Simulation summary

Within G0W0 from r2SCAN, HfCoGa$_5$ [P4/mmm] (start: r²SCAN) is found to have a G0W0 quasiparticle weight at the Fermi level (r2SCAN starting point) of 0.71, a G0W0 band narrowing at the Fermi level (r2SCAN starting point) of 16 % and an occupied quasiparticle bandwidth from one-shot GW on r2SCAN of 12.41 eV.